triclinic TiMnF6 (space group P-1), -1% (010) biaxial strain
functional: PBEsol+DMFT
calculated band gap: 4.11 eV

rhombohedral ZnP2 (space group R3m), under biaxial strain of +1% in the (11-20) plane, other dimensions fixed
functional: BEEF-vdW
calculated band gap: 0.00 eV
measured: unstrained ZnP2 (β, monoclinic): band gap = 1.6 eV (single crystal, exciton series limit, exciton absorption series)

TiSe3 (space group Cmcm), -1.2% biaxial strain in the (010) plane
functional: vdW-DF2
calculated band gap: 0.00 eV

monoclinic ScLa5As6 (space group C2/m), with the lattice vectors of La5ScSb6
functional: HSE06
calculated band gap: 0.34 eV

orthorhombic ordered Zn0.5Cd0.5S0.25Se0.5Te0.25 (space group Amm2)
functional: WC
calculated band gap: 0.26 eV

rhombohedral Al3RhMg2 (space group R-3m), at 5 GPa
functional: HSE03
calculated band gap: 0.00 eV

trigonal VMnKF6 (space group P312), -1% (0001) biaxial strain
functional: r2SCAN
calculated band gap: 0.99 eV

rhombohedral Bi3Se4 (space group R-3m), at 2 GPa
functional: LDA
calculated band gap: 0.00 eV

tetragonal ordered LaOI0.25Br0.75 (space group I4mm)
functional: rev-vdW-DF2
calculated band gap: 3.56 eV

trigonal Hf2NbCr3N6 (space group P3m1)
functional: rMGGAC
calculated band gap: 0.00 eV

tetragonal ZnPt5Fe2 (space group I4/mmm), FM
functional: mBEEF
calculated band gap: 0.00 eV

monoclinic Ge6SSe4Te (space group Cm)
functional: GLLB-SC
calculated band gap: 0.48 eV

cubic RuLiSrBaO6 (space group F-43m)
functional: HSE06
calculated band gap: 0.00 eV

V5RuSi2 (space group P-4m2)
functional: HISS+SOC
calculated band gap: 0.00 eV

trigonal InNbZrC (space group P-3m1)
functional: PBEsol
calculated band gap: 0.00 eV

cubic IrRe3 (space group Pm-3m), +1% (001) biaxial strain
functional: PBEsol
calculated band gap: 0.00 eV

trigonal Au7PdNi (space group P-31m)
functional: LDA
calculated band gap: 0.00 eV

rhombohedral Fe2YbO4 (space group R-3m)
functional: PBEsol
calculated band gap: 0.00 eV
measured: Fe2YbO4 (R-3m): optical gap = 0.1 eV (approximate, linear extrapolation of absorption coefficient, ~50 nm film on YSZ (111), optical absorption edge extrapolation)

orthorhombic RuSrN3 (space group Cmcm)
functional: HSE06
calculated band gap: 0.00 eV

orthorhombic Pt7Rh2 (space group Fmmm)
functional: r2SCAN
calculated band gap: 0.00 eV

RbIrPO6 (space group P312)
functional: PBEsol
calculated band gap: 0.00 eV

monoclinic C18H16S2 (space group P2_1/c), at 4.5 GPa
functional: SCC-DFTB+LJ (tight binding)
calculated band gap: 2.43 eV

orthorhombic VBa2O3H (space group Immm)
functional: HSE06
calculated band gap: 2.97 eV

tetragonal Ag2Sr2SeTeF2 (space group P4mm)
functional: r2SCANh
calculated band gap: 2.04 eV